Simulation summary

- TlLuPo$_2$(11-20) surface (R-3m, #166), 13.2 Å film: r2SCAN mean distance to the nearest neighbour 3.126 Å, distance between the film's outermost nuclei 11.65 Å, shortest distance between two atoms 2.973 Å
- Pd$_2$MgSb(110) surface (Fm-3m, #225), 6.8 Å film: r2SCAN mean distance to the nearest neighbour 2.714 Å, distance between the film's outermost nuclei 4.931 Å, shortest distance between two atoms 2.616 Å
- TaPt3Ni (C2/c), (001) surface, 8.9 Å film: r2SCAN mean distance to the nearest neighbour 2.629 Å, distance between the film's outermost nuclei 6.774 Å, shortest distance between two atoms 2.603 Å
- Ba2CaNbO6 (C2/m), (010) surface, 8.9 Å film: r2SCAN mean distance to the nearest neighbour 2.154 Å, distance between the film's outermost nuclei 8.364 Å, shortest distance between two atoms 1.864 Å
- Ti$_3$Se(100) surface (I-4, #82), 10.1 Å film: r2SCAN mean distance to the nearest neighbour 2.561 Å, distance between the film's outermost nuclei 9.648 Å, shortest distance between two atoms 2.493 Å
- Al$_2$CuCo$_3$(11-20) surface (P3m1, #156), 6.5 Å film: PBEsol mean distance to the nearest neighbour 2.373 Å, distance between the film's outermost nuclei 5.704 Å, shortest distance between two atoms 2.293 Å
- CoRu$_4$, (0001)-oriented film, about 11 Å thick ({111} on the underlying cubic axes), with Cu for the outermost Ru: PBEsol mean distance to the nearest neighbour 2.554 Å, height between the outermost atoms 8.245 Å, distance from a replaced site to the nearest atom of the rest of the film 2.613 Å
- Pt$_3$Co, (111)-oriented film, about 11 Å thick, with Fe for the outermost Co: PBEsol mean distance to the nearest neighbour 2.671 Å, height between the outermost atoms 8.860 Å, distance from a replaced site to the nearest atom of the rest of the film 2.683 Å
- Bi$_4$Y$_5$Se(110) surface (I4/m, #87), 6.9 Å film: r2SCAN mean distance to the nearest neighbour 3.006 Å, distance between the film's outermost nuclei 5.802 Å, shortest distance between two atoms 2.818 Å
- CaY2Ru, (110) film, about 10 Å thick (on the ordered crystal's own axes), with Sr for the outermost Ca: PBEsol mean distance to the nearest neighbour 3.014 Å, height between the outermost atoms 8.666 Å, distance from a replaced site to the nearest atom of the rest of the film 3.785 Å
- Zn2SiO4 (I-42m), (100) surface, 4.7 Å film: r2SCAN mean distance to the nearest neighbour 1.688 Å, distance between the film's outermost nuclei 4.358 Å, shortest distance between two atoms 1.597 Å
- Ag$_3$Ti$_2$(110) surface (P4/nmm, #129), 7.1 Å film: r2SCAN mean distance to the nearest neighbour 2.747 Å, distance between the film's outermost nuclei 4.897 Å, shortest distance between two atoms 2.686 Å
- ordered Cd$_{0.2}$Zn$_{0.8}$Te(010) surface (Cm, #8), 6.5 Å film: HSE06 mean distance to the nearest neighbour 2.630 Å, distance between the film's outermost nuclei 4.906 Å, shortest distance between two atoms 2.592 Å
- Nb4InTe4Se4 (F-43m), (001) surface, 16.5 Å film: r2SCAN mean distance to the nearest neighbour 2.616 Å, distance between the film's outermost nuclei 14.64 Å, shortest distance between two atoms 2.465 Å
- La9Ga4 (I4/m), (101) surface, 9.3 Å film: r2SCAN mean distance to the nearest neighbour 3.060 Å, distance between the film's outermost nuclei 8.245 Å, shortest distance between two atoms 2.990 Å
- Mo2Pd3 (I4/mmm), (001) surface, 9.9 Å film: r2SCAN mean distance to the nearest neighbour 2.707 Å, distance between the film's outermost nuclei 7.851 Å, shortest distance between two atoms 2.700 Å
- In$_2$Cu$_3$(0001) surface (P-3m1, #164), 5.4 Å film: r2SCAN mean distance to the nearest neighbour 2.565 Å, distance between the film's outermost nuclei 3.797 Å, shortest distance between two atoms 2.540 Å
- Zn$_2$Pt$_3$V, (110)-oriented film, about 8 Å thick ({110} on the underlying tetragonal axes), with Ni for the outermost Pt: PBEsol mean distance to the nearest neighbour 2.506 Å, height between the outermost atoms 5.819 Å, distance from a replaced site to the nearest atom of the rest of the film 2.442 Å
- Al$_5$Rh$_6$Ti(010) surface (Cmmm, #65), 6.3 Å film: r2SCAN mean distance to the nearest neighbour 2.564 Å, distance between the film's outermost nuclei 4.315 Å, shortest distance between two atoms 2.528 Å
- Sn$_3$Ir$_2$(010) surface (C2/c, #15), 12.0 Å film: r2SCAN mean distance to the nearest neighbour 2.579 Å, distance between the film's outermost nuclei 10.65 Å, shortest distance between two atoms 2.536 Å
- CuNi$_2$Co$_2$(10-10) surface (P-3m1, #164), 4.3 Å film: PBEsol mean distance to the nearest neighbour 2.319 Å, distance between the film's outermost nuclei 3.215 Å, shortest distance between two atoms 2.262 Å
- Pd4Cu3In2 (C2/m), (010) surface, 6.0 Å film: r2SCAN mean distance to the nearest neighbour 2.626 Å, distance between the film's outermost nuclei 4.456 Å, shortest distance between two atoms 2.481 Å
- Al$_2$ZnLa$_4$(10-11) surface (R-3m, #166), 13.4 Å film: r2SCAN mean distance to the nearest neighbour 3.151 Å, distance between the film's outermost nuclei 12.22 Å, shortest distance between two atoms 3.065 Å
- Y2SiS (I41/amd), (110) surface, 9.9 Å film: r2SCAN mean distance to the nearest neighbour 2.788 Å, distance between the film's outermost nuclei 8.393 Å, shortest distance between two atoms 2.722 Å